DFT results

Crystal, Case, Functional, Remark, Quadrupole interaction constant C_Q of the ⁷¹Ga nucleus [MHz], Electric field gradient asymmetry parameter
amorphous In-Ga-Zn oxide (In:Ga:Zn = 1:3:2), "Ga atom (bonded to 4 O; 3.13 Å from the defect) at interstitial H (charge +1; as a hydroxyl; nearest metals Zn at 2.3 Å, Ga at 2.3 Å, Zn at 2.8 Å, Ga at 2.9 Å and Ga at 3.0 Å)", r²SCAN, such values missed their lab check; a learned potential made the glass; includes a lasting rearrangement of the glass, 24.7, 0.64